Computed values

Crystal & Symmetry & System & Functional & Remark & Result \\
\hline
V5Se4 & No. 87 & +2.25% biaxial strain in the (001) plane, other dimensions held & r²SCAN & - & E_strained − E_unstrained 13.17 meV atom⁻¹; ⟨σ∥⟩ (tension positive) 5.696 GPa \\
ScIn2S4 & Imma & +1.5% shear strain between [100] and [001] & MACE-MPA-0 (machine-learned potential) & - & E_strained − E_unstrained 0.311 meV atom⁻¹; shear stress τ 0.280 GPa \\
ZrFeCo4 & No. 216 & -2.4% biaxial strain in the (001) plane & GGA-PBEsol & - & E_strained − E_unstrained 14.22 meV atom⁻¹; ⟨σ∥⟩ (tension positive) -7.718 GPa \\
CdAl2SnO6 & No. 164 & -2% biaxial strain in the (0001) plane & r2SCAN+D3(BJ) & - & E_strained − E_unstrained 7.329 meV atom⁻¹; ⟨σ∥⟩ (tension positive) -5.594 GPa \\
CrO & No. 131 & -2.4% biaxial strain in the (001) plane & MACE-MPA-0 (machine-learned potential) & doubtful: it relaxed to a cell whose proportions differ from the given one's by over 8% & E_strained − E_unstrained 10.16 meV atom⁻¹; ⟨σ∥⟩ (tension positive) -5.371 GPa \\
Bi8Te3 & No. 166 & -1.5% biaxial strain in the (0001) plane, other dimensions held & GFN1-xTB (tight binding) & - & E_strained − E_unstrained 7.225 meV atom⁻¹; ⟨σ∥⟩ (tension positive) -2.432 GPa \\
Sr2Au2PAs & No. 187 & +1.2% uniaxial strain along [11-20] & GGA-PBEsol & - & E_strained − E_unstrained 1.325 meV atom⁻¹; applied uniaxial stress (σ > 0 for tension) 1.542 GPa \\
In3Al2P2Sb3 & No. 160 & +1.2% uniaxial strain along [1-100] & PET-OMat-S (machine-learned potential) & - & E_strained − E_unstrained 0.911 meV atom⁻¹; applied uniaxial stress (σ > 0 for tension) 0.798 GPa \\
TaMoCo4Al2 & No. 123 & -1.5% biaxial strain in the (001) plane & MACE-MPA-0 (machine-learned potential) & - & E_strained − E_unstrained 0.688 meV atom⁻¹; ⟨σ∥⟩ (tension positive) -0.579 GPa \\
Rb2AgBiBr6 & No. 225 & -2% uniaxial strain along [111] & r²SCAN & - & E_strained − E_unstrained 0.868 meV atom⁻¹; applied uniaxial stress (σ > 0 for tension) -0.376 GPa \\
Bi4Se3Te3 & R3m & +2.4% uniaxial strain along [11-20], other dimensions held & GFN1-xTB (tight binding) & - & E_strained − E_unstrained 2.581 meV atom⁻¹; applied uniaxial stress (σ > 0 for tension) 1.581 GPa \\
CeRhIn & No. 189 & +1.5% biaxial strain in the (0001) plane & PET-OMat-S (machine-learned potential) & - & E_strained − E_unstrained 3.292 meV atom⁻¹; ⟨σ∥⟩ (tension positive) 1.534 GPa \\
Hg5STe4 & No. 44 & +3% biaxial strain in the (010) plane & PET-OMAD-S (machine-learned potential) & - & E_strained − E_unstrained 11.59 meV atom⁻¹; ⟨σ∥⟩ (tension positive) 1.851 GPa \\
Ag3NO3Se & No. 161 & +1% uniaxial strain along [1-100] & GGA-PBEsol & - & E_strained − E_unstrained 0.102 meV atom⁻¹; applied uniaxial stress (σ > 0 for tension) 0.258 GPa \\
Au2CuAgIn4Te8 & No. 38 & +1% biaxial strain in the (001) plane & PET-OMat-S+D3(BJ) (machine-learned potential) & - & E_strained − E_unstrained 0.704 meV atom⁻¹; ⟨σ∥⟩ (tension positive) 0.361 GPa \\
Fe2Co2Pd4As3P & Fmm2 & +2.4% shear strain between [010] and [001] & PET-OMat-S (machine-learned potential) & - & E_strained − E_unstrained 0.430 meV atom⁻¹; shear stress τ 0.492 GPa \\